Simulation summary

1. As₃Os₃Si₄ (Im-3m): r2SCAN+rVV10 bulk modulus 201 GPa
2. IPtSb (P4₂/mmc): r2SCAN+rVV10 bulk modulus 40 GPa
3. anatase HfO2 (I41/amd): DFT (r2SCAN) bulk modulus 195 GPa; vs experimental value: HfO2 (PbCl2 type, Pnma): bulk modulus 340 GPa
4. CaO₅Yb₄ (I4/m), no spin: DFT (r2SCAN) bulk modulus 128 GPa